Calculated properties

Calculations on the reaction 1/4 ZrSi2(s) + SiH3Cl(g) → 3/2 Si(s) + 1/4 ZrCl4(g) + 3/2 H2(g) with optB88-vdW//rev-vdW-DF2 (remark: this method missed its lab check, putting depositions too far uphill) yield an electronic energy of reaction of -0.42 eV, a Gibbs free energy of reaction at 200 °C and 1 bar partial pressure of each gas of -0.78 eV, a Gibbs free energy of reaction at 300 °C and 1 bar partial pressure of each gas of -0.84 eV and a Gibbs free energy of reaction at 400 °C and 1 bar partial pressure of each gas of -0.91 eV. Calculations on the reaction O-H* + GaMe3 → O-GaMe2* + CH4 (first ligand exchange) on hydroxylated anatase TiO2(001) (4.7 terminal OH nm⁻²) (periodic surface cell, 1.28 nm²) with ωB97M-V//r2SCAN+rVV10 (remark: r2SCAN+rVV10 missed its lab check on barriers) yield a forward reaction barrier from the adsorbed state of 0.75 eV, a relative energy of the transition state (zero = separated reactants) of -0.16 eV and a reverse barrier from the adsorbed products of 1.56 eV.